Relaxed structures from a DFT study of a neutral Ga atom on Si's site in clean Si(001)-2×1, strained by +1.5% in its plane

They can include metastable forms and reference structures, such as a clean host or a free molecule. Learned potentials proposed many of the starting structures, and made any amorphous part.

A slab (GaH32Si223, net moment 1 μB), relaxed in r2SCAN+rVV10 with the first 64 atoms held:
256
Lattice="15.6054 0 0 0 15.6054 0 0 0 32.5" pbc="T T F"
H 1.144 1.951 6
H 2.758 1.951 6
H 5.045 1.951 6
H 6.659 1.951 6
H 8.946 1.951 6
H 10.56 1.951 6
H 12.848 1.951 6
H 14.462 1.951 6
H 1.144 5.852 6
H 2.758 5.852 6
H 5.045 5.852 6
H 6.659 5.852 6
H 8.946 5.852 6
H 10.56 5.852 6
H 12.848 5.852 6
H 14.462 5.852 6
H 1.144 9.753 6
H 2.758 9.753 6
H 5.045 9.753 6
H 6.659 9.753 6
H 8.946 9.753 6
H 10.56 9.753 6
H 12.848 9.753 6
H 14.462 9.753 6
H 1.144 13.655 6
H 2.758 13.655 6
H 5.045 13.655 6
H 6.659 13.655 6
H 8.946 13.655 6
H 10.56 13.655 6
H 12.848 13.655 6
H 14.462 13.655 6
Si 0 1.951 6.955
Si 3.901 1.951 6.955
Si 7.803 1.951 6.955
Si 11.704 1.951 6.955
Si 0 5.852 6.955
Si 3.901 5.852 6.955
Si 7.803 5.852 6.955
Si 11.704 5.852 6.955
Si 0 9.753 6.955
Si 3.901 9.753 6.955
Si 7.803 9.753 6.955
Si 11.704 9.753 6.955
Si 0 13.655 6.955
Si 3.901 13.655 6.955
Si 7.803 13.655 6.955
Si 11.704 13.655 6.955
Si 0 0 8.3
Si 3.901 0 8.3
Si 7.803 0 8.3
Si 11.704 0 8.3
Si 0 3.901 8.3
Si 3.901 3.901 8.3
Si 7.803 3.901 8.3
Si 11.704 3.901 8.3
Si 0 7.803 8.3
Si 3.901 7.803 8.3
Si 7.803 7.803 8.3
Si 11.704 7.803 8.3
Si 0 11.704 8.3
Si 3.901 11.704 8.3
Si 7.803 11.704 8.3
Si 11.704 11.704 8.3
Si 1.951 0 9.639
Si 5.852 0.001 9.646
Si 9.754 0 9.639
Si 13.655 0.001 9.645
Si 1.95 3.902 9.639
Si 5.852 3.902 9.646
Si 9.753 3.902 9.639
Si 13.655 3.902 9.646
Si 1.951 7.802 9.639
Si 5.852 7.802 9.646
Si 9.754 7.802 9.639
Si 13.655 7.802 9.646
Si 1.95 11.704 9.639
Si 5.852 11.703 9.646
Si 9.753 11.704 9.639
Si 13.655 11.703 9.645
Si 1.951 1.951 10.979
Si 5.852 1.952 10.992
Si 9.753 1.951 10.98
Si 13.655 1.952 10.993
Si 1.951 5.852 10.98
Si 5.852 5.852 10.993
Si 9.753 5.852 10.98
Si 13.655 5.852 10.993
Si 1.951 9.753 10.98
Si 5.852 9.752 10.992
Si 9.753 9.753 10.979
Si 13.654 9.752 10.993
Si 1.95 13.655 10.979
Si 5.852 13.655 10.991
Si 9.754 13.655 10.979
Si 13.655 13.655 10.988
Si 0.008 1.952 12.329
Si 3.894 1.953 12.329
Si 7.81 1.952 12.329
Si 11.696 1.953 12.33
Si 0.008 5.852 12.33
Si 3.894 5.852 12.33
Si 7.81 5.852 12.33
Si 11.696 5.852 12.33
Si 0.008 9.751 12.33
Si 3.894 9.752 12.329
Si 7.81 9.751 12.329
Si 11.696 9.752 12.33
Si 0.005 13.655 12.326
Si 3.894 13.655 12.328
Si 7.81 13.654 12.328
Si 11.699 13.655 12.326
Si 0.007 -0.001 13.67
Si 3.888 0.001 13.67
Si 7.81 0 13.67
Si 11.692 -0.001 13.669
Si 0.016 3.902 13.675
Si 3.895 3.902 13.676
Si 7.816 3.902 13.675
Si 11.695 3.903 13.676
Si 0.009 7.802 13.676
Si 3.888 7.802 13.675
Si 7.809 7.802 13.676
Si 11.688 7.802 13.675
Si 0.012 11.704 13.67
Si 3.895 11.704 13.671
Si 7.816 11.703 13.671
Si 11.697 11.705 13.67
Si 1.946 -0.001 15.036
Si 5.848 0.002 14.991
Si 9.751 -0.001 15.034
Si 13.651 0.003 14.991
Si 1.956 3.903 15.044
Si 5.857 3.904 14.997
Si 9.756 3.903 15.045
Si 13.66 3.903 14.993
Si 1.948 7.801 15.045
Si 5.847 7.8 14.997
Si 9.748 7.801 15.044
Si 13.649 7.801 14.993
Si 1.953 11.705 15.034
Si 5.857 11.701 14.992
Si 9.758 11.705 15.036
Si 13.658 11.701 14.992
Si 5.854 1.951 16.328
Si 13.656 1.954 16.328
Si 5.852 5.852 16.335
Si 13.655 5.852 16.328
Si 5.85 9.752 16.329
Si 13.654 9.75 16.329
Si 5.852 13.655 16.321
Si 13.655 13.655 16.32
Si 1.951 1.946 16.39
Si 9.755 1.945 16.389
Si 1.957 5.852 16.404
Si 9.747 5.853 16.405
Si 1.949 9.759 16.39
Si 9.753 9.757 16.391
Si 1.955 13.653 16.389
Si 9.749 13.657 16.39
Si 3.934 1.95 17.699
Si 7.774 1.949 17.701
Si 11.739 1.955 17.703
Si 15.573 1.954 17.705
Si 3.942 5.852 17.722
Si 7.762 5.853 17.721
Si 11.74 5.851 17.705
Si 15.569 5.853 17.706
Si 11.737 9.75 17.706
Si 15.571 9.75 17.704
Si 3.929 9.754 17.702
Si 7.771 9.754 17.7
Si 3.941 13.651 17.702
Si 7.763 13.659 17.703
Si 11.737 13.657 17.693
Si 15.572 13.652 17.693
Si 11.776 0.001 19.038
Si 7.721 11.707 19.041
Si 11.731 11.71 19.038
Si 15.534 11.704 19.038
Si 3.981 15.603 19.04
Si 15.58 15.6 19.036
Si 7.765 0.003 19.052
Si 3.945 3.888 19.054
Si 7.721 3.887 19.051
Si 11.727 3.903 19.053
Si 15.537 3.906 19.052
Si 3.98 7.817 19.053
Si 7.758 7.815 19.056
Si 11.773 7.798 19.054
Si 15.584 7.801 19.054
Si 3.939 11.702 19.051
Si 9.78 0 20.273
Si 1.931 3.903 20.286
Si 9.719 3.917 20.29
Si 1.984 7.787 20.296
Si 9.774 7.8 20.287
Si 1.924 11.705 20.274
Si 9.72 11.71 20.263
Si 1.984 15.6 20.264
Si 5.83 3.881 20.501
Si 13.626 3.896 20.497
Si 5.872 7.824 20.502
Si 13.685 7.809 20.498
Si 5.83 11.716 20.514
Si 13.626 11.716 20.483
Si 5.873 15.593 20.514
Si 13.685 15.594 20.482
Si 1.947 1.943 21.576
Si 9.773 1.961 21.589
Si 1.938 5.847 21.64
Si 9.766 5.853 21.639
Si 1.931 9.746 21.591
Si 9.756 9.761 21.577
Si 1.952 13.654 21.583
Si 9.752 13.655 21.583
Si 5.821 1.942 21.88
Si 13.667 1.929 21.866
Ga 5.848 5.852 21.897
Si 13.659 5.852 21.878
Si 5.878 9.764 21.882
Si 13.647 9.775 21.868
Si 5.85 13.654 21.907
Si 13.656 13.655 21.883
Si 11.625 1.822 23.093
Si 3.76 1.854 23.127
Si 0.105 2.025 23.097
Si 7.895 1.969 23.091
Si 0.076 5.73 23.12
Si 11.635 5.976 23.118
Si 3.804 9.734 23.095
Si 11.601 9.68 23.095
Si 0.085 9.88 23.095
Si 7.94 9.85 23.126
Si 7.92 13.533 23.126
Si 0.111 13.563 23.107
Si 11.594 13.747 23.105
Si 3.781 13.776 23.128
Si 7.9 5.837 23.16
Si 3.798 5.869 23.163
Si 2.866 11.748 23.839
Si 10.704 11.71 23.837
Si 1.001 15.6 23.837
Si 8.836 15.561 23.838
Si 2.83 3.876 23.88
Si 10.953 3.892 23.92
Si 0.748 7.813 23.941
Si 8.871 7.828 23.88
Si 8.675 3.893 24.204
Si 3.023 7.811 24.21
Si 3.223 0.008 24.549
Si 0.598 3.866 24.516
Si 11.104 7.839 24.513
Si 0.642 11.717 24.516
Si 8.482 11.696 24.547
Si 11.061 15.593 24.514

A slab (GaH32Si223, net moment 0.1 μB), relaxed in r2SCAN+rVV10 with the first 64 atoms held:
256
Lattice="15.6054 0 0 0 15.6054 0 0 0 32.5" pbc="T T F"
H 1.144 1.951 6
H 2.758 1.951 6
H 5.045 1.951 6
H 6.659 1.951 6
H 8.946 1.951 6
H 10.56 1.951 6
H 12.848 1.951 6
H 14.462 1.951 6
H 1.144 5.852 6
H 2.758 5.852 6
H 5.045 5.852 6
H 6.659 5.852 6
H 8.946 5.852 6
H 10.56 5.852 6
H 12.848 5.852 6
H 14.462 5.852 6
H 1.144 9.753 6
H 2.758 9.753 6
H 5.045 9.753 6
H 6.659 9.753 6
H 8.946 9.753 6
H 10.56 9.753 6
H 12.848 9.753 6
H 14.462 9.753 6
H 1.144 13.655 6
H 2.758 13.655 6
H 5.045 13.655 6
H 6.659 13.655 6
H 8.946 13.655 6
H 10.56 13.655 6
H 12.848 13.655 6
H 14.462 13.655 6
Si 0 1.951 6.955
Si 3.901 1.951 6.955
Si 7.803 1.951 6.955
Si 11.704 1.951 6.955
Si 0 5.852 6.955
Si 3.901 5.852 6.955
Si 7.803 5.852 6.955
Si 11.704 5.852 6.955
Si 0 9.753 6.955
Si 3.901 9.753 6.955
Si 7.803 9.753 6.955
Si 11.704 9.753 6.955
Si 0 13.655 6.955
Si 3.901 13.655 6.955
Si 7.803 13.655 6.955
Si 11.704 13.655 6.955
Si 0 0 8.3
Si 3.901 0 8.3
Si 7.803 0 8.3
Si 11.704 0 8.3
Si 0 3.901 8.3
Si 3.901 3.901 8.3
Si 7.803 3.901 8.3
Si 11.704 3.901 8.3
Si 0 7.803 8.3
Si 3.901 7.803 8.3
Si 7.803 7.803 8.3
Si 11.704 7.803 8.3
Si 0 11.704 8.3
Si 3.901 11.704 8.3
Si 7.803 11.704 8.3
Si 11.704 11.704 8.3
Si 1.95 0 9.639
Si 5.852 0.001 9.646
Si 9.753 0 9.639
Si 13.655 0.001 9.645
Si 1.951 3.902 9.639
Si 5.852 3.902 9.646
Si 9.754 3.902 9.639
Si 13.655 3.902 9.646
Si 1.95 7.802 9.639
Si 5.852 7.802 9.646
Si 9.753 7.802 9.639
Si 13.655 7.802 9.646
Si 1.951 11.704 9.639
Si 5.852 11.703 9.646
Si 9.754 11.704 9.639
Si 13.655 11.703 9.645
Si 1.951 1.951 10.98
Si 5.852 1.952 10.992
Si 9.753 1.951 10.979
Si 13.654 1.952 10.992
Si 1.951 5.852 10.98
Si 5.852 5.852 10.993
Si 9.753 5.852 10.98
Si 13.655 5.852 10.993
Si 1.951 9.753 10.979
Si 5.852 9.752 10.992
Si 9.753 9.753 10.98
Si 13.655 9.752 10.992
Si 1.95 13.655 10.979
Si 5.852 13.655 10.991
Si 9.754 13.655 10.979
Si 13.655 13.655 10.988
Si 0.007 1.952 12.33
Si 3.894 1.953 12.329
Si 7.81 1.952 12.329
Si 11.696 1.952 12.329
Si 0.008 5.851 12.33
Si 3.894 5.853 12.33
Si 7.81 5.851 12.33
Si 11.696 5.853 12.33
Si 0.008 9.752 12.329
Si 3.894 9.752 12.329
Si 7.81 9.751 12.329
Si 11.697 9.752 12.329
Si 0.005 13.654 12.326
Si 3.894 13.655 12.328
Si 7.81 13.654 12.328
Si 11.699 13.655 12.326
Si 0.012 -0.001 13.669
Si 3.894 0.001 13.671
Si 7.816 0 13.671
Si 11.697 0 13.67
Si 0.009 3.902 13.676
Si 3.887 3.903 13.675
Si 7.809 3.902 13.676
Si 11.688 3.903 13.674
Si 0.016 7.801 13.674
Si 3.895 7.802 13.676
Si 7.817 7.801 13.675
Si 11.695 7.802 13.676
Si 0.007 11.704 13.67
Si 3.888 11.704 13.671
Si 7.81 11.703 13.671
Si 11.692 11.705 13.669
Si 1.952 0 15.034
Si 5.857 0.002 14.991
Si 13.659 0.003 14.992
Si 1.948 3.903 15.045
Si 5.846 3.904 14.996
Si 9.748 3.903 15.044
Si 13.649 3.903 14.993
Si 1.956 7.801 15.044
Si 5.857 7.8 14.996
Si 9.756 7.801 15.045
Si 13.66 7.801 14.993
Si 1.946 11.706 15.036
Si 5.848 11.702 14.991
Si 9.752 11.704 15.034
Si 13.651 11.701 14.991
Si 9.758 15.603 15.036
Si 5.849 1.952 16.327
Si 13.654 1.954 16.329
Si 5.852 5.852 16.335
Si 13.655 5.852 16.328
Si 5.855 9.752 16.326
Si 13.656 9.75 16.328
Si 5.852 13.655 16.321
Si 13.655 13.655 16.32
Si 1.948 1.946 16.39
Si 9.754 1.946 16.391
Si 1.956 5.853 16.404
Si 9.748 5.851 16.404
Si 1.95 9.758 16.39
Si 9.756 9.758 16.39
Si 1.954 13.657 16.389
Si 9.75 13.652 16.389
Si 3.929 1.949 17.701
Si 7.77 1.95 17.698
Si 11.737 1.952 17.705
Si 15.571 1.956 17.704
Si 3.941 5.852 17.721
Si 7.762 5.852 17.721
Si 11.741 5.852 17.706
Si 15.569 5.852 17.706
Si 11.739 9.748 17.704
Si 3.934 9.754 17.697
Si 7.775 9.755 17.7
Si 15.572 9.752 17.705
Si 3.941 13.658 17.701
Si 7.763 13.651 17.702
Si 11.737 13.651 17.694
Si 15.572 13.658 17.694
Si 15.532 0.001 19.039
Si 3.983 11.707 19.038
Si 11.778 11.703 19.039
Si 15.58 11.711 19.039
Si 7.72 15.603 19.038
Si 11.73 15.599 19.039
Si 3.938 0.002 19.051
Si 3.981 3.887 19.052
Si 7.759 3.888 19.053
Si 11.775 3.904 19.052
Si 15.584 3.904 19.056
Si 3.944 7.817 19.052
Si 7.722 7.817 19.051
Si 11.726 7.8 19.055
Si 15.535 7.8 19.052
Si 7.765 11.701 19.051
Si 1.923 0 20.272
Si 1.986 3.919 20.296
Si 9.775 3.9 20.281
Si 1.929 7.804 20.281
Si 9.717 7.784 20.293
Si 1.987 11.71 20.263
Si 9.781 11.703 20.272
Si 9.717 15.6 20.262
Si 5.873 3.881 20.501
Si 13.685 3.896 20.5
Si 5.83 7.823 20.5
Si 13.625 7.808 20.499
Si 5.874 11.716 20.513
Si 13.685 11.716 20.485
Si 5.83 15.594 20.513
Si 13.625 15.594 20.486
Si 9.754 1.942 21.576
Si 1.929 1.959 21.59
Si 9.766 5.844 21.635
Si 1.937 5.862 21.636
Si 9.773 9.743 21.59
Si 1.949 9.762 21.575
Si 1.954 13.656 21.581
Si 9.749 13.653 21.581
Si 5.879 1.942 21.88
Si 13.644 1.929 21.872
Ga 5.85 5.852 21.899
Si 13.657 5.852 21.882
Si 5.822 9.761 21.879
Si 13.667 9.775 21.871
Si 5.851 13.655 21.904
Si 13.655 13.654 21.886
Si 0.083 1.823 23.099
Si 7.941 1.856 23.127
Si 3.805 1.974 23.091
Si 11.596 2.03 23.098
Si 11.629 5.726 23.119
Si 0.078 5.976 23.12
Si 0.108 9.674 23.1
Si 7.896 9.73 23.091
Si 3.762 9.848 23.128
Si 11.623 9.882 23.098
Si 3.784 13.532 23.128
Si 11.589 13.564 23.105
Si 0.115 13.744 23.106
Si 7.919 13.778 23.128
Si 3.796 5.835 23.161
Si 7.905 5.869 23.16
Si 1.002 11.706 23.837
Si 8.828 11.748 23.838
Si 2.874 15.561 23.838
Si 10.702 15.603 23.836
Si 0.747 3.891 23.936
Si 8.877 3.877 23.88
Si 2.825 7.827 23.88
Si 10.955 7.812 23.928
Si 3.021 3.894 24.205
Si 8.679 7.81 24.206
Si 8.48 0.009 24.549
Si 11.109 3.867 24.527
Si 0.593 7.836 24.53
Si 11.051 11.719 24.512
Si 0.651 15.589 24.514
Si 3.224 11.695 24.55

A slab (GaH32Si223, net moment 1 μB), relaxed in r2SCAN+rVV10 with the first 64 atoms held:
256
Lattice="15.6054 0 0 0 15.6054 0 0 0 32.5" pbc="T T F"
H 1.144 1.951 6
H 2.758 1.951 6
H 5.045 1.951 6
H 6.659 1.951 6
H 8.946 1.951 6
H 10.56 1.951 6
H 12.848 1.951 6
H 14.462 1.951 6
H 1.144 5.852 6
H 2.758 5.852 6
H 5.045 5.852 6
H 6.659 5.852 6
H 8.946 5.852 6
H 10.56 5.852 6
H 12.848 5.852 6
H 14.462 5.852 6
H 1.144 9.753 6
H 2.758 9.753 6
H 5.045 9.753 6
H 6.659 9.753 6
H 8.946 9.753 6
H 10.56 9.753 6
H 12.848 9.753 6
H 14.462 9.753 6
H 1.144 13.655 6
H 2.758 13.655 6
H 5.045 13.655 6
H 6.659 13.655 6
H 8.946 13.655 6
H 10.56 13.655 6
H 12.848 13.655 6
H 14.462 13.655 6
Si 0 1.951 6.955
Si 3.901 1.951 6.955
Si 7.803 1.951 6.955
Si 11.704 1.951 6.955
Si 0 5.852 6.955
Si 3.901 5.852 6.955
Si 7.803 5.852 6.955
Si 11.704 5.852 6.955
Si 0 9.753 6.955
Si 3.901 9.753 6.955
Si 7.803 9.753 6.955
Si 11.704 9.753 6.955
Si 0 13.655 6.955
Si 3.901 13.655 6.955
Si 7.803 13.655 6.955
Si 11.704 13.655 6.955
Si 0 0 8.3
Si 3.901 0 8.3
Si 7.803 0 8.3
Si 11.704 0 8.3
Si 0 3.901 8.3
Si 3.901 3.901 8.3
Si 7.803 3.901 8.3
Si 11.704 3.901 8.3
Si 0 7.803 8.3
Si 3.901 7.803 8.3
Si 7.803 7.803 8.3
Si 11.704 7.803 8.3
Si 0 11.704 8.3
Si 3.901 11.704 8.3
Si 7.803 11.704 8.3
Si 11.704 11.704 8.3
Si 1.951 0 9.639
Si 5.852 0 9.647
Si 9.754 0 9.639
Si 13.654 0 9.647
Si 1.95 3.902 9.639
Si 5.852 3.902 9.646
Si 9.753 3.902 9.639
Si 13.654 3.902 9.646
Si 1.951 7.802 9.638
Si 5.852 7.803 9.646
Si 9.754 7.802 9.638
Si 13.655 7.802 9.646
Si 1.95 11.703 9.638
Si 5.852 11.704 9.646
Si 9.753 11.704 9.638
Si 13.654 11.704 9.646
Si 1.951 1.952 10.979
Si 5.853 1.951 10.993
Si 9.753 1.951 10.979
Si 13.654 1.951 10.993
Si 1.951 5.852 10.979
Si 5.853 5.853 10.993
Si 9.753 5.852 10.979
Si 13.654 5.852 10.993
Si 1.95 9.752 10.978
Si 5.853 9.753 10.992
Si 9.753 9.753 10.978
Si 13.654 9.753 10.992
Si 1.951 13.653 10.978
Si 5.853 13.655 10.993
Si 9.753 13.654 10.978
Si 13.654 13.655 10.993
Si 0.008 1.952 12.328
Si 3.894 1.953 12.329
Si 7.811 1.951 12.33
Si 11.695 1.953 12.33
Si 0.008 5.853 12.329
Si 3.894 5.853 12.329
Si 7.812 5.853 12.33
Si 11.695 5.853 12.33
Si 0.007 9.752 12.328
Si 3.893 9.753 12.327
Si 7.812 9.752 12.329
Si 11.695 9.753 12.329
Si 0.008 13.654 12.328
Si 3.893 13.652 12.329
Si 7.812 13.654 12.33
Si 11.694 13.654 12.33
Si 0.009 0.001 13.671
Si 3.883 -0.001 13.668
Si 7.812 0 13.673
Si 11.687 0.001 13.672
Si 0.014 3.903 13.672
Si 3.894 3.904 13.674
Si 7.82 3.902 13.673
Si 11.694 3.903 13.675
Si 0.008 7.803 13.674
Si 3.888 7.805 13.673
Si 7.813 7.803 13.675
Si 11.687 7.804 13.674
Si 0.015 11.702 13.67
Si 3.896 11.7 13.673
Si 7.821 11.701 13.672
Si 11.694 11.703 13.674
Si 1.946 0.004 15.042
Si 9.749 0.002 15.045
Si 13.65 0.002 14.985
Si 1.954 3.905 15.041
Si 5.859 3.903 14.991
Si 9.757 3.903 15.047
Si 13.659 3.904 14.991
Si 1.948 7.807 15.041
Si 5.849 7.802 14.992
Si 9.75 7.802 15.048
Si 13.648 7.802 14.991
Si 1.955 11.705 15.038
Si 5.861 11.695 14.991
Si 9.757 11.699 15.047
Si 13.659 11.702 14.989
Si 5.844 15.6 14.984
Si 5.848 1.945 16.313
Si 13.651 1.951 16.32
Si 5.857 5.854 16.326
Si 13.65 5.854 16.326
Si 5.864 9.747 16.333
Si 13.652 9.752 16.324
Si 5.85 13.648 16.314
Si 13.656 13.656 16.315
Si 1.948 1.956 16.398
Si 9.751 1.953 16.403
Si 1.951 5.857 16.395
Si 9.754 5.853 16.405
Si 9.755 9.75 16.409
Si 1.953 9.758 16.396
Si 1.951 13.656 16.392
Si 9.753 13.653 16.396
Si 7.751 1.945 17.697
Si 3.942 1.954 17.699
Si 11.745 1.957 17.707
Si 15.56 1.96 17.701
Si 3.942 5.855 17.7
Si 7.765 5.854 17.714
Si 11.742 5.851 17.715
Si 15.565 5.864 17.7
Si 7.774 9.736 17.729
Si 11.746 9.747 17.715
Si 3.945 9.759 17.7
Si 15.566 9.762 17.7
Si 7.758 13.644 17.695
Si 3.941 13.651 17.697
Si 11.748 13.655 17.696
Si 15.567 13.661 17.696
Si 3.978 -0.001 19.033
Si 11.783 -0.001 19.038
Si 15.572 0.006 19.039
Si 3.929 3.906 19.046
Si 7.711 3.894 19.037
Si 15.513 3.916 19.04
Si 3.987 7.808 19.037
Si 15.577 7.816 19.045
Si 3.939 11.707 19.05
Si 11.748 11.708 19.044
Si 15.526 11.714 19.041
Si 7.758 15.593 19.034
Si 11.719 3.903 19.062
Si 7.8 7.783 19.093
Si 11.783 7.795 19.067
Si 7.729 11.7 19.05
Si 9.772 15.556 20.247
Si 1.982 0.004 20.257
Si 1.91 3.905 20.257
Si 9.693 3.858 20.261
Si 1.989 7.814 20.258
Si 9.815 7.777 20.335
Si 1.92 11.708 20.262
Si 9.738 11.699 20.263
Si 13.684 0.007 20.498
Si 5.819 3.911 20.508
Si 13.62 3.925 20.513
Si 5.876 7.814 20.509
Si 13.694 7.821 20.513
Si 5.829 11.708 20.513
Si 13.632 11.719 20.509
Si 5.872 15.599 20.496
Si 9.753 1.901 21.517
Si 1.943 1.954 21.572
Si 1.945 5.859 21.561
Si 1.956 9.759 21.58
Si 9.768 9.761 21.567
Si 9.76 13.635 21.587
Si 1.952 13.661 21.573
Ga 9.763 5.75 21.718
Si 5.821 1.949 21.876
Si 13.663 1.964 21.876
Si 5.781 5.871 21.902
Si 13.701 5.88 21.916
Si 5.857 9.758 21.905
Si 13.66 9.774 21.903
Si 5.852 13.66 21.904
Si 13.658 13.672 21.901
Si 11.57 1.924 23.026
Si 7.903 1.993 23.049
Si 3.767 1.85 23.114
Si 0.115 2.06 23.112
Si 0.151 5.764 23.112
Si 3.737 5.969 23.115
Si 3.786 9.659 23.12
Si 11.587 9.719 23.114
Si 7.945 9.842 23.086
Si 0.124 9.869 23.12
Si 7.924 13.545 23.12
Si 0.124 13.564 23.112
Si 3.779 13.764 23.114
Si 11.594 13.815 23.125
Si 7.725 5.867 23.257
Si 11.754 6.076 23.273
Si 0.999 0.01 23.842
Si 2.89 3.904 23.841
Si 10.903 4.045 23.839
Si 2.903 11.711 23.844
Si 10.71 11.765 23.842
Si 8.828 15.595 23.833
Si 1.009 7.822 23.851
Si 8.777 7.794 23.895
Si 8.59 3.938 24.203
Si 3.224 0.004 24.532
Si 11.05 0.092 24.504
Si 0.669 3.907 24.524
Si 3.231 7.817 24.54
Si 0.678 11.718 24.529
Si 8.483 11.692 24.524
Si 11.043 7.905 24.588
